r2SCAN on HSE06 geometries predicts that a Ba–Ta defect pair (BaHf–TaHf) in monoclinic hafnium(IV) oxide in P21/c (charge 0, spin 1/2, about C1 symmetry, nucleus: Hf with 7 O at 2.00 to 2.77 Å, 2.77 Å from the atom with the most spin) (remark: this charge is never the stable one; the isotropic part lacks core polarization) has a ¹⁷⁷Hf isotropic hyperfine parameter a_iso of -14.3 MHz and a ¹⁷⁷Hf dipolar HFC A_dip (A∥ = A_iso + 2A_dip) of 0.29 MHz.

DD-PBE0 on HSE06 geometries predicts that an interstitial Ir atom (Ir_{i}) in 4H-carborundum in P63mc (4H polytype, q = 0, S = 1/2, ~C1) has a sum of C atomic spin populations of 0.55 electrons, a sum of Ir atomic spin populations of 0.24 electrons and a sum of Si atomic spin populations of 0.20 electrons.